Calculated properties

Calculations on CsCl-type IrAl(110) carrying a lone Al adsorbate in every surface cell (surface cell area 101 Å²) with PBEsol+SOC + Boltzmann transport (remark: the same calculation in r2SCAN missed its lab check on pure metals; a wider cell would probably scatter more) yield a diffuseness 1 - p of electron scattering (share of drift momentum lost, 0 if specular) of 0.279, an added resistivity times thickness per surface of a thick film (averaged over current directions) of 12.12 μΩ cm nm, an added resistivity times thickness per surface of a thick film (current along [001]) of 7.95 μΩ cm nm, an added resistivity times thickness per surface of a thick film (current along [1-10]) of 16.17 μΩ cm nm, a diffuse-scattering cross-section per defect of 8.7 Å² and a rise in resistivity times thickness over the clean surface's, scaled to one defect per nm² of 3.76 μΩ cm nm.
With r2SCAN + Boltzmann transport, we obtain for hexagonal close-packed ruthenium (10-10) with a thin melt-quenched SiOCH cap layer (overlayer of 63 atoms/nm², averaged over 2 samples, substrate cut with a first interlayer spacing of 0.78 Å, surface cell area 92 Å²) (remark: this method missed its lab check; a learned potential made the layer) a diffuseness 1 - p of electron scattering (share of drift momentum lost, 0 if specular) of 0.813, an added resistivity times thickness per surface of a thick film (averaged over current directions) of 5.50 μΩ cm nm, an added resistivity times thickness per surface of a thick film (current along [1-210]) of 7.48 μΩ cm nm and an added resistivity times thickness per surface of a thick film (current along [0001]) of 3.53 μΩ cm nm.
With r2SCAN + Boltzmann transport, we obtain for CsCl-type NiAl(110) with 7.5 C atoms per nm², deposited at random and annealed (mean of 2 samples, 93 Å² surface cell) (remark: this method missed its lab check on pure metals) a diffuseness 1 - p of electron scattering (share of drift momentum lost, 0 if specular) of 1.065, an added resistivity times thickness per surface of a thick film (averaged over current directions) of 14.75 μΩ cm nm, an added resistivity times thickness per surface of a thick film (current along [001]) of 10.02 μΩ cm nm and an added resistivity times thickness per surface of a thick film (current along [1-10]) of 19.50 μΩ cm nm.
With r2SCAN + Boltzmann transport, we obtain for clean, atomically flat fcc Rh(210) (primitive in-plane cell) (remark: this method missed its lab check) a diffuseness 1 - p of electron scattering (share of drift momentum lost, 0 if specular) of 0.884, an added resistivity times thickness per surface of a thick film (averaged over current directions) of 5.56 μΩ cm nm, an added resistivity times thickness per surface of a thick film (current along [001]) of 6.03 μΩ cm nm, an added resistivity times thickness per surface of a thick film (current along [1-20]) of 5.09 μΩ cm nm, a diffuseness 1 - p of electron scattering (share of drift momentum lost, 0 if specular) (before relaxation) of 0.886 and an added resistivity times thickness per surface of a thick film (if it were fully diffuse) of 6.30 μΩ cm nm.
With PBEsol+SOC + Boltzmann transport, we obtain for fcc Ir(111) dosed at random with O to 3.9 atoms/nm² and then annealed (averaged over 2 independent structures, in-plane cell area 102 Å²) (remark: the same calculation in r2SCAN missed its lab check) a diffuseness 1 - p of electron scattering (share of drift momentum lost, 0 if specular) of 0.898 and an added resistivity times thickness per surface of a thick film of 5.60 μΩ cm nm.
With PBEsol + Boltzmann transport, we obtain for bcc Mo(110) with one adsorbed N atom per cell (112 Å² surface cell) (remark: the same calculation in r2SCAN missed its lab check) a diffuseness 1 - p of electron scattering (share of drift momentum lost, 0 if specular) of 0.404, an added resistivity times thickness per surface of a thick film (averaged over current directions) of 4.15 μΩ cm nm, an added resistivity times thickness per surface of a thick film (current along [001]) of 4.68 μΩ cm nm, an added resistivity times thickness per surface of a thick film (current along [1-10]) of 3.61 μΩ cm nm, a diffuse-scattering cross-section per defect of 33.3 Å² and a rise in resistivity times thickness over the clean surface's, scaled to one defect per nm² of 3.41 μΩ cm nm.
Calculations on hcp Ru(10-10) after random deposition of 4.3 Cl atoms per nm² and a subsequent anneal (mean of 2 samples, cut with its top layer 0.78 Å above the next, 92 Å² surface cell) with r2SCAN + Boltzmann transport (remark: this method missed its lab check) yield a diffuseness 1 - p of electron scattering (share of drift momentum lost, 0 if specular) of 0.721, an added resistivity times thickness per surface of a thick film (averaged over current directions) of 4.87 μΩ cm nm, an added resistivity times thickness per surface of a thick film (current along [1-210]) of 6.25 μΩ cm nm and an added resistivity times thickness per surface of a thick film (current along [0001]) of 3.50 μΩ cm nm.
Calculations on Si-terminated fluorite CoSi2(100) under a thin melt-quenched Al2O3 layer (layer of 49 atoms per nm², mean of 2 samples, 113 Å² surface cell) with PBEsol + Boltzmann transport (remark: the same calculation in r2SCAN missed its lab check on pure metals; a learned potential made the layer; the bare face reconstructs in this cell) yield a diffuseness 1 - p of electron scattering (share of drift momentum lost, 0 if specular) of 0.707 and an added resistivity times thickness per surface of a thick film of 11.69 μΩ cm nm.
Calculations on fcc Cu(111) with a flat, clean surface (primitive surface cell) with LAK + Boltzmann transport (remark: the same calculation in r2SCAN missed its lab check) yield a diffuseness 1 - p of electron scattering (share of drift momentum lost, 0 if specular) of 0.202, an added resistivity times thickness per surface of a thick film of 2.38 μΩ cm nm, a diffuseness 1 - p of electron scattering (share of drift momentum lost, 0 if specular) (before relaxation) of 0.202 and an added resistivity times thickness per surface of a thick film (if it were fully diffuse) of 11.74 μΩ cm nm.
Calculations on L10 TiAl(111) with 8.1 O atoms per nm², deposited at random and annealed (mean of 2 samples, 111 Å² surface cell) with LAK + Boltzmann transport (remark: the same calculation in r2SCAN missed its lab check on pure metals) yield a diffuseness 1 - p of electron scattering (share of drift momentum lost, 0 if specular) of 0.835, an added resistivity times thickness per surface of a thick film (averaged over current directions) of 15.21 μΩ cm nm, an added resistivity times thickness per surface of a thick film (current along [1-10]) of 11.58 μΩ cm nm and an added resistivity times thickness per surface of a thick film (current along [11-2]) of 18.82 μΩ cm nm.
Calculations on Si-terminated fluorite NiSi2(111) with a flat, clean surface (slab cut with (Ni) as the second layer, 0.78 Å beneath the top one, primitive surface mesh) with PBEsol + Boltzmann transport (remark: the same calculation in r2SCAN missed its lab check on pure metals) yield a diffuseness 1 - p of electron scattering (share of drift momentum lost, 0 if specular) of 0.497, an added resistivity times thickness per surface of a thick film of 14.08 μΩ cm nm, a diffuseness 1 - p of electron scattering (share of drift momentum lost, 0 if specular) (before relaxation) of 0.500 and an added resistivity times thickness per surface of a thick film (if it were fully diffuse) of 28.32 μΩ cm nm.
With PBEsol + Boltzmann transport, we obtain for bcc Mo(110) under a thin melt-quenched Ta layer (layer of 28 atoms per nm², mean of 2 samples, 112 Å² surface cell) (remark: the same calculation in r2SCAN missed its lab check; a learned potential made the layer; so thin a layer can crystallize, which makes the result depend on the cell; the samples are probably one ordered structure) a diffuseness 1 - p of electron scattering (share of drift momentum lost, 0 if specular) of 0.076, an added resistivity times thickness per surface of a thick film (averaged over current directions) of 0.78 μΩ cm nm, an added resistivity times thickness per surface of a thick film (current along [001]) of 0.84 μΩ cm nm and an added resistivity times thickness per surface of a thick film (current along [1-10]) of 0.71 μΩ cm nm.